Computed values

According to r2SCAN, a (001) slab of tetragonal Na4OPd2 in I4/mmm has a surface energy of 0.42 J/m².